Computed values

Within r²SCAN, the (111) LaNi2In2 surface (space group P4/nmm) (no spin) is found to have an E_vac − E_F of 3.76 eV.